Calculated properties

gallium aluminum oxide GaAlO3 [R-3], (0001) surface plane, 13.3 Å thick | PBEsol | ionization energy 6.7 eV
lithium aluminum disulfide(11-20) surface [P3m1], 11.3 Å thick | PBE | ionization energy 6.2 eV